* chalcopyrite copper gallium telluride, native Ga interstitial (Ga_i), at the allowed chemical potentials that minimize its formation energy: r2SCAN+rVV10 with HSE06 band edges defect formation enthalpy with the Fermi energy at midgap 2.14 eV
* wurtzstannite copper cadmium germanium sulfide, H interstitial defect (H_i), at the allowed chemical potentials that minimize its formation energy: r2SCAN with HSE06 band edges defect formation enthalpy with the Fermi energy at midgap 1.70 eV
* tetragonal SnInNaS4 [I-4], antisite In on the Na sublattice (InNa), at the allowed chemical potentials that minimize its formation energy: r2SCAN+rVV10 with HSE06 band edges (remark: further charges may be stable) defect formation enthalpy with the Fermi energy at midgap 0.94 eV
* triclinic Al2Fe3Si3 [P-1], P-on-Si substitution (PSi), 2i, frac. coords. 0.18 0.98 0.89, growth conditions minimizing the defect's E_form: r2SCAN with HSE06 band edges defect formation enthalpy with the Fermi energy at midgap 1.16 eV
* rhombohedral yttrium sesquitelluride [R-3m], O-on-Te substitution (OTe), 6c site (0, 0, 0.22), most favorable growth conditions for this defect: r2SCAN+rVV10 with HSE06 band edges defect formation enthalpy with the Fermi energy at midgap 0.90 eV
* Ag4HgGe2S7 [Cc], Ag on Hg's site, in the growth that favours it most: r2SCAN with HSE06 band edges defect formation enthalpy with the Fermi energy at midgap -0.04 eV
* monoclinic silver indium tungstate [P2/c], native O interstitial (O_i), at the allowed chemical potentials that minimize its formation energy: r2SCAN with HSE06 band edges (remark: further charges may be stable) defect formation enthalpy with the Fermi energy at midgap 2.59 eV
* wurtzite GaAs [P63mc], Se on As's site, in the growth that favours it most: r2SCAN with HSE06 band edges defect formation enthalpy with the Fermi energy at midgap 0.51 eV
* Lu2Sn2O7 [Fd-3m], O vacancy, site 48f at 0.41 0.12 0.12, in the growth that favours it most: r2SCAN with HSE06 band edges (remark: further charges may be stable) defect formation enthalpy with the Fermi energy at midgap 0.52 eV
* monoclinic Zn2HgTe3 [Cc], native Zn interstitial (Zn_i), at the allowed chemical potentials that minimize its formation energy: r2SCAN+rVV10 with HSE06 band edges (remark: further charges may be stable) defect formation enthalpy with the Fermi energy at midgap 2.02 eV
* tetragonal Mg4TeSe2S [P-4m2], vacancy on the Mg sublattice (VMg), 2g site at (0, 0.5, 0.15), under growth conditions most favorable to the defect: r2SCAN+rVV10 with HSE06 band edges defect formation enthalpy with the Fermi energy at midgap 1.28 eV
* monoclinic Ga2Ag2TeS3 [C2], H interstitial defect (H_i), at the allowed chemical potentials that minimize its formation energy: r2SCAN with HSE06 band edges defect formation enthalpy with the Fermi energy at midgap 1.33 eV
* orthorhombic H3O5LiS [Pna2_1], vacancy on the O sublattice (VO), Wyck. 4a, frac. coords. 0.01 0.3 0.47, most defect-favoring growth limit: r2SCAN with HSE06 band edges (remark: further charges may be stable) defect formation enthalpy with the Fermi energy at midgap 1.94 eV
* triclinic RbSb2Po4 [P-1], H interstitial defect (H_i), at the allowed chemical potentials that minimize its formation energy: r2SCAN+rVV10 with HSE06 band edges (remark: further charges may be stable) defect formation enthalpy with the Fermi energy at midgap 1.53 eV
* InAl3N4 [Cm], interstitial H, in the growth that favours it most: r2SCAN with HSE06 band edges defect formation enthalpy with the Fermi energy at midgap 1.45 eV
* CuPt-ordered GaInP2, Cr-on-Ga substitution (CrGa), at the allowed chemical potentials that minimize its formation energy: r2SCAN with HSE06 band edges defect formation enthalpy with the Fermi energy at midgap 1.29 eV
* AgScP2S6 [P-31c], N on S's site, in the growth that favours it most: r2SCAN+rVV10 with HSE06 band edges (remark: further charges may be stable) defect formation enthalpy with the Fermi energy at midgap 1.50 eV
* MgZnSe2 [P-4m2], Al on Mg's site, in the growth that favours it most: r2SCAN+rVV10 with HSE06 band edges (remark: further charges may be stable) defect formation enthalpy with the Fermi energy at midgap -0.49 eV
* Ba3CdTa2O9 [P-3m1], K on Ba's site, site 2d at 1/3 2/3 0.34, in the growth that favours it most: r2SCAN with HSE06 band edges defect formation enthalpy with the Fermi energy at midgap -0.43 eV
* orthorhombic La4SiO8 [Pnma], Cl-on-O substitution (ClO), defect on 8d at 0.0, 0.51, 0.26, under the growth conditions where it forms most easily: r2SCAN with HSE06 band edges defect formation enthalpy with the Fermi energy at midgap 1.03 eV
* Tm3B5O12 [Pmna], Zr on Tm's site, site 4e at 0.13 0 0, in the growth that favours it most: r2SCAN with HSE06 band edges defect formation enthalpy with the Fermi energy at midgap -0.16 eV
* Zn2GeSiN4 [I-4], Li on Zn's site, site 2c at 0 0.5 0.25, in equilibrium with the phases into which the crystal would decompose: r2SCAN with HSE06 band edges (remark: further charges may be stable) defect formation enthalpy with the Fermi energy at midgap 0.88 eV
* MgBe2Te3 [Cc], Mg vacancy, in the growth that favours it most: r2SCAN+rVV10 with HSE06 band edges (remark: further charges may be stable) defect formation enthalpy with the Fermi energy at midgap 0.67 eV
* orthorhombic Ag2ZrSe2O6F2 [Cmce], H interstitial defect (H_i), equilibrated with the crystal's decomposition phases: r2SCAN with HSE06 band edges defect formation enthalpy with the Fermi energy at midgap 1.33 eV